crystal, space group, case, method, result
C4Ti2VW(010), "C2/m, #12", 7.5 Å thick film, HSE06 hybrid DFT, electron work function 4.1 eV
AlCa2GaIr2, "C2/c, #15", "Au-for-Ir substitution (AuIr), substituted fraction x = 1/8", optB88-vdW, density of states within about 0.4 eV of the Fermi energy 0.439 states/eV per atom